A (001)-oriented surface of ordered Zr0.5Ti0.5O2 (P2/c) (12.7 Å thin film) was studied in DFT (PBEsol), where its ionization energy equals 6.12 eV. Within DFT (PBEsol), a (010)-oriented surface of Ag2S (Cmcm) (3.5 Å thin film) is found to have an ionization energy of 5.80 eV. Within DFT (PBEsol), a (001)-oriented surface of ordered Hf0.5Ti0.5O2 (C2/m) (14.4 Å thin film) is found to have an ionization energy of 6.23 eV. Within DFT (PBE), the (11-20) surface of alpha-GeTe (R3m) (12.5 Å film) is found to have an ionization energy of 4.55 eV. Within DFT (PBE), a (001)-oriented surface of clinoenstatite-type MgGeO3 (10.3 Å thin film) is found to have an ionization energy of 6.63 eV. A (11-20)-oriented surface of ordered Cd0.5Zn0.5Te (P3m1) (6.8 Å thin film) was studied in DFT (PBE), where its ionization energy equals 5.46 eV. A (11-20)-oriented surface of SnPbSSe (R3m) (8.5 Å thin film) was studied in HSE06@PBE, where its ionization energy equals 4.90 eV. A (11-20)-oriented surface of Li2SbNbO6 (R-3) (5.1 Å thin film) was studied in DFT (PBEsol), where its ionization energy equals 6.65 eV. Within DFT-LDA, the (11-20) surface of MgSnSTe (R3m) (18.3 Å film) is found to have an ionization energy of 4.42 eV. A (010)-oriented surface of ordered CdSe0.4Te0.6 (Cm) (9.1 Å thin film) was studied in DFT-LDA, where its ionization energy equals 5.62 eV. The (11-20) surface of InGaPAs (R3m) (10.4 Å film) was studied in HSE06@PBE, where its ionization energy equals 5.44 eV. A (001)-oriented surface of baddeleyite (ZrO2) (10.4 Å thin film) was studied in DFT (PBEsol), where its ionization energy equals 7.06 eV. The (010) surface of InGa2P3 (Imm2) (17.7 Å film) was studied in DFT (PBE), where its ionization energy equals 5.28 eV. Within HSE06@PBE, a (010)-oriented surface of monoclinic HfO2 (P21/c) (10.4 Å thin film) is found to have an ionization energy of 4.89 eV. Within HSE06@PBE, a (100)-oriented surface of perovskite NaSbO3 (5.5 Å thin film) is found to have an ionization energy of 7.42 eV. Within r2SCAN meta-GGA, a (100)-oriented surface of θ-Al2O3 (5.8 Å thin film) is found to have an ionization energy of 7.35 eV. Within PBEsol+D3, a (100)-oriented surface of ordered HgSe0.8Te0.2 (I-4m2) (4.4 Å thin film) is found to have an ionization energy of 5.29 eV. Within revTPSS, a 2D form of CdI2-type PtO2 (1 monolayer) is found to have an ionization energy of 7.05 eV. A 2D form of ordered W0.5Mo0.5Se2 (Pmmn) (2-layer) was studied in rev-vdW-DF2, where its ionization energy equals 5.32 eV. A 2D form of SnGeSSe3 was studied in DFT-LDA (remark: doubtful), where its ionization energy equals 5.99 eV. The (010) surface of AlTaO4 (Pbcn) (11.3 Å film) was studied in r2SCAN meta-GGA, where its ionization energy equals 7.37 eV. A (110)-oriented surface of ordered Sc0.8In0.2N (I4/mmm) (4.5 Å thin film) was studied in DFT (PBEsol), where its ionization energy equals 3.75 eV. A (010)-oriented surface of AlGa4InN6 (Cm) (9.8 Å thin film) was studied in DFT (PBE), where its ionization energy equals 6.02 eV. Within DFT-LDA, a neutral tellurium vacancy (VTe) (site 1 of 6) in a sheet of Bi3SbTe6 (20-atom simulation cell) (remark: doubtful) is found to have an ionization energy of 5.16 eV.